DFT results

Q: What does r2SCAN meta-GGA give for In11Ir6La5 [Cmmm]?
A: The In 5s PDOS per atom integrated over occupied states is 1.1, the DOS-weighted average of E − E_F over occupied In 5s states is -5.86 eV, the In 5p PDOS per atom integrated over occupied states is 2.0 and the DOS-weighted average of E − E_F over occupied In 5p states is -2.97 eV.

Task: estimate the r2SCAN meta-GGA result for Ca5Zr3F22 [P21212].
Answer: pressure coefficient of the band gap dE_g/dP 10.2 meV/GPa, calculated change in band gap per unit volumetric strain -0.92 eV, calculated direct-gap volume deformation potential a_V -0.88 eV and bulk modulus −V(∂P/∂V) 90.6 GPa

Q: What does HSE06 hybrid DFT give for dysprosium formate (Dy(HCO2)3) [R3m] (remark: 4f levels left out)?
A: The calculated direct band gap is 5.86 eV.

Task: estimate the r2SCAN meta-GGA result for GaRu2Sc [Fm-3m].
Answer: calculated energy gap 0.0 eV

Task: estimate the r2SCAN meta-GGA result for RuW2B2 [Immm].
Answer: Fermi-level DOS projected onto W 5d orbitals (per eV per W atom) 0.47, Fermi-level DOS projected onto Ru 4d orbitals (per eV per Ru atom) 0.64 and Fermi-level DOS projected onto B 2p orbitals (per eV per B atom) 0.075

Q: What does r2SCAN+rVV10 give for CsRbAuCl [R3m]?
A: The m_e* (DOS) is 0.45 m_e, the effective DOS N_c (T = 300 K) is 7.7e+18 per cm³, the splitting between the lowest and second-lowest conduction bands is 2.41 eV, the effective mass of holes is 3.4 m_e, the valence band DOS mass is 9.2 m_e and the effective DOS N_v (T = 300 K) is 7e+20 per cm³.

Task: estimate the r2SCAN meta-GGA result for Pd4Nb5As4 [I4/m].
Answer: EFG V_zz (As) 3.01 ×10²¹ V/m², As-site field-gradient asymmetry parameter 0.35, As NQCC (absolute value) 22.6 MHz and As NQR frequency ν_NQR (highest line) 11.5 MHz

Q: What does r2SCAN meta-GGA give for In4Ba3Ge4 [Immm]?
A: The volume-specific absorption cross-section σ_abs/V of a small sphere in H₂O (400–700 nm) is 13 μm²/μm³ and the volume-specific absorption cross-section σ_abs/V of a small sphere in H₂O (700–1350 nm) is 4.3 μm²/μm³.

Q: What does r2SCAN meta-GGA give for RbSrRhF6 [Imma]?
A: The EFG V_zz (Rb) is 3.63 ×10²¹ V/m², the Rb-site field-gradient asymmetry parameter is 0.17, the Rb NQCC (absolute value) is 11.7 MHz, the Rb NQR frequency ν_NQR (highest line) is 5.89 MHz, the EFG V_zz (Sr) is 8.03 ×10²¹ V/m² and the Sr-site field-gradient asymmetry parameter is 0.76.

Task: estimate the r2SCAN+rVV10 result for C28H32O4S2 [P-1].
Answer: ΔE(VB1–VB2) 0.90 eV

Q: What does r2SCAN meta-GGA give for V2LaK2CsO8 [P2_1/m]?
A: The effective mass of electrons is 18.00 m_e.

Q: What does r2SCAN+rVV10 give for TiInCuTe3 [P2_1/m]?
A: The Bader partial charge averaged over Cu sites is 0.14 e, the Bader partial charge averaged over In sites is 0.60 e, the Bader partial charge averaged over Ti sites is 1.48 e and the Bader partial charge averaged over Te sites is -0.74 e.

Q: What does HSE06 hybrid DFT give for OsNaBr5 [C2/c]?
A: The calculated energy gap is 1.3 eV.

Task: estimate the r2SCAN+rVV10 result for Bi4In3Ba [C2/m].
Answer: interband ε_2 at 0.5 eV 87, interband ε_2 at 0.75 eV 63, interband ε_2 at 1 eV 45, interband ε_2 at 1.25 eV 44, interband ε_2 at 1.5 eV 36 and interband ε_2 at 2 eV 25

Q: What does HSE06 hybrid DFT give for AlN2H6F3 [C2/m]?
A: The calculated energy gap is 8.2 eV.

Task: estimate the r2SCAN meta-GGA result for Al5Ni3Y2 [Cmc2_1].
Answer: V/N 16 Å³ per atom

Task: estimate the r2SCAN meta-GGA result for PrMnGe [P4/nmm].
Answer: interband ε_2 at 0.5 eV 7.4, interband ε_2 at 0.75 eV 27, interband ε_2 at 1 eV 23, interband ε_2 at 1.25 eV 23, interband ε_2 at 1.5 eV 22 and interband ε_2 at 2 eV 22

Q: What does r2SCAN+U+rVV10 give for AuCuRbBr6 [P1]?
A: The net magnetization is 0.1 Bohr magnetons per atom.

Q: What does r2SCAN meta-GGA give for Y6GeC2Se3 [C2/m]?
A: The mean imaginary part of the interband dielectric function from 800 to 2500 nm is 8.1.

Task: estimate the r2SCAN+rVV10 result for ZrGdSb [I4/mmm].
Answer: DOS at the Fermi level (SOC included) 0.62 per eV per atom

Task: estimate the r2SCAN meta-GGA result for AlPt4Y [Cmmm].
Answer: density of states at the Fermi level 0.30 per eV per atom

Task: estimate the HSE06 hybrid DFT result for ScLiSe2 [R-3m].
Answer: calculated direct band gap 3.00 eV, calculated energy gap including spin-orbit interaction 1.85 eV and calculated spin-orbit-corrected direct band-gap energy 2.84 eV

Q: What does r2SCAN meta-GGA give for GaMg3N [Pm-3m]?
A: The bare intraband plasma frequency ħω_p is 5.00 eV, the lowest-energy plasmon is 12.17 eV, the plasmonic figure of merit −ε′/ε″ at 633 nm is 2.0, the solar energy absorption of an opaque layer is 36 %, the luminous transmittance T_lum for a 10 nm thin film is 57 % and the mean imaginary part of the interband dielectric function from 800 to 2500 nm is 31.

Q: What does r2SCAN meta-GGA give for Zn2Sr2Si3 [Cmcm]?
A: The average Bader volume of Sr is 18.6 Å3, the average Bader volume of Zn is 17.2 Å3 and the average Bader volume of Si is 25.4 Å3.

Task: estimate the r2SCAN meta-GGA result for NiHf3C [Cmcm].
Answer: EFG V_zz (Ni) 4.85 ×10²¹ V/m², Ni-site field-gradient asymmetry parameter 0.86, Ni NQCC (absolute value) 19.0 MHz, Ni NQR frequency ν_NQR (highest line) 10.6 MHz, EFG V_zz (C) 0.51 ×10²¹ V/m² and C-site field-gradient asymmetry parameter 0.08

Task: estimate the r2SCAN meta-GGA result for Cu6MnGe2 [C2/m].
Answer: EFG V_zz (Mn) 1.09 ×10²¹ V/m², Mn-site field-gradient asymmetry parameter 0.91, Mn NQCC (absolute value) 8.68 MHz, Mn NQR frequency ν_NQR (highest line) 2.33 MHz, EFG V_zz (Ge) 8.57 ×10²¹ V/m² and Ge-site field-gradient asymmetry parameter 0.09

Q: What does r2SCAN meta-GGA give for Sr2Pt3Al8 [P42/nmc]?
A: The Fermi-level DOS projected onto Sr 4d orbitals (per eV per Sr atom) is 0.30, the Fermi-level DOS projected onto Pt 5d orbitals (per eV per Pt atom) is 0.13 and the Fermi-level DOS projected onto Al 3p orbitals (per eV per Al atom) is 0.21.

Task: estimate the r2SCAN meta-GGA result for kesterite-type ZnAg2GeS4.
Answer: EFG V_zz (Zn) -0.52 ×10²¹ V/m², Zn-site field-gradient asymmetry parameter 0.00, Zn NQCC (absolute value) 1.53 MHz, Zn NQR frequency ν_NQR (highest line) 0.458 MHz, EFG V_zz (Ge) -0.024 ×10²¹ V/m² and Ge-site field-gradient asymmetry parameter 0.00

Task: estimate the r2SCAN meta-GGA result for HgNa2Cs3F9 [P-3m1].
Answer: EFG V_zz (Na) 0.28 ×10²¹ V/m², Na-site field-gradient asymmetry parameter 0.00, Na NQCC (absolute value) 0.700 MHz and Na NQR frequency ν_NQR (highest line) 0.350 MHz

Q: What does r2SCAN+rVV10 give for C6H7BrO4 [P-1]?
A: The C45 is 2.1 GPa, the C46 is -0.9 GPa and the C56 is -1.2 GPa.

Q: What does r2SCAN meta-GGA give for Ru2PrP2 [I4/mmm]?
A: The ħω_p is 4.81 eV, the rms electron group velocity at E_F is 6.32 ×10⁵ m/s, the ρλ is 13.6 ×10⁻¹⁶ Ω m², the ω_p,min is 4.11 eV, the highest plasma frequency ω_p in any direction is 5.97 eV and the resistivity–mean free path product along the best axis is 8.92 ×10⁻¹⁶ Ω m².

Q: What does HSE06 hybrid DFT give for Rb2LiRhF6 [Fm-3m]?
A: The calculated energy gap is 4.4 eV.